formula & system & method & remark & result \\
\hline
(0001) face of AlN with three quarters of its outermost aluminum atoms bound to NH$_{2}$ and the remainder to NH$_{3}$ & surface N atom (bonded to 3 H and Al; donating 2 H bonds to N, donating an H bond to O; 0.1 Å below the adsorbate-free surface's top heavy atom) beside reacted hexafluoroacetylacetone (enol) (split into C5HF6O2 (with no bond to the surface) and H (on N)), at a coverage of 1.00/nm² & r2SCAN+rVV10 & the slab has an unscreened polarization field; other products may be lower & smallest bonded N–H distance 1.02 Å; distance from N to its farthest bonded H neighbor 1.05 Å; d(N–Al) 1.92 Å; shortest donated H···N hydrogen-bond length 1.81 Å; H···O distance as donor D in D–H···O 1.74 Å \\
a-InGaZnO$_{4}$ model prepared by cooling at 3 K/ps & O atom (bonded to 1 In, 1 Ga and 1 Zn at 1.81 to 2.04 Å), quenched sample no. 2, free of defects & LAK on r2SCAN geometries & such values missed their lab check; a learned potential made the glass & NQCC C_Q for ¹⁷O 5.58 MHz \\
amorphous SiO$_{2}$ with 4.1 OH/nm² & reaction O-H* + Hf(NEtMe)4 → O-Hf(NEtMe)3* + HNEtMe (Hf(NEtMe)4 = tetrakis(ethylmethylamido)hafnium) at a full inhibitor layer of (dimethylamino)trimethylsilane (bound by SiMe3(NMe2) + H* → SiC3H9* + C2H7N; 2.8 per nm²), in-plane cell area 1.45 nm² & rev-vdW-DF2//r2SCAN+rVV10 & not checked against measurements; an unconfirmed saddle; one patch of a glass that a learned potential made; the slab has a lower form & E$_{TS}$ relative to the separated reactants 1.33 eV; E$_{a}$ from the adsorbed state 1.94 eV \\
amorphous mixed oxide of indium, gallium and zinc in the atomic proportions 10:1:1 & O atom (bonded to 3 In and 1 Zn; 2.68 Å from the defect) at interstitial H (charge -1; as a hydroxyl; nearest metals In at 2.5 Å, In at 2.8 Å, In at 2.8 Å, Ga at 2.8 Å and Zn at 2.9 Å) & r2SCAN & not checked against measurements; a learned potential made the glass; it may ionize in a larger cell; metals trap two of the electrons, and in HSE06 such forms are almost never as stable as charge +1; includes a lasting rearrangement of the glass; without the cell's charged background, about 0.2 eV higher per unit of positive charge; with the core hole its sign may differ & initial-state O 1s core-level shift (CLS) from the mean O binding energy in the defect-free film 0.05 eV; O 1s binding energy shift in the initial-state approximation, relative to the same atom without the defect -0.30 eV \\
amorphous mixed oxide of indium, gallium and zinc in the atomic proportions 1:3:6 & O atom (neighbours Zn at 1.88 Å (which has 4 O), Zn at 1.99 Å (4 O), Zn at 2.03 Å (4 O), Zn at 2.09 Å (4 O); 3.8 Å from the defect) at an O vacancy (charge 0; the missing O was bonded to 2 Ga and 2 Zn; nearest metals Ga at 1.4 Å, Ga at 1.6 Å, Zn at 2.1 Å, Zn at 2.5 Å and Zn at 3.3 Å), broadened by 1 eV, energy scale aligned to the experimental peak of ZnO & r2SCAN with half a core hole & not checked against measurements; a learned potential made the glass & O K-edge XAS peak cross-section (1st of 2 peaks) 1.12 Mb; X-ray absorption cross-section σ at the 2nd of 2 O K-edge peaks 0.63 Mb \\
amorphous mixed oxide of indium, gallium and zinc in the atomic proportions 2:1:2 & In atom (bonded to 5 O; 3.82 Å from the defect) at an O vacancy (charge 0; the missing O was bonded to 3 In and 1 Ga; nearest metals Ga at 1.8 Å, In at 2.0 Å, In at 2.4 Å, In at 2.5 Å and Ga at 3.5 Å) & LAK on r2SCAN geometries & such values missed their lab check, which had only other elements; a learned potential made the glass & indium-115 quadrupolar coupling C_Q 193 MHz \\
GaSb (gallium antimonide) & indium-for-gallium substitution (In$_{\mathrm{Ga}}$) & r2SCAN+rVV10 & - & Bader charge of the In atom in charge state 0 0.48 e \\
CN overlayer on the Al-terminated (110) face of γ-TiAl & slab cell with a surface area of 1.37 nm² & RPBE//rev-vdW-DF2 & not checked against measurements; the surface itself rearranges; at best metastable in rev-vdW-DF2; lies above a mixture of thinner and denser layers in rev-vdW-DF2; may be far too high, as forms that rebuild the surface were set aside & adsorbate formation energy, averaged over all adsorbates at 10.2/nm², with respect to CH$_{4}$(g), NH$_{3}$(g) and H$_{2}$(g) 2.27 eV; adsorbate formation energy, averaged over all adsorbates at 13.9/nm², with respect to CH$_{4}$(g), NH$_{3}$(g) and H$_{2}$(g) 2.36 eV \\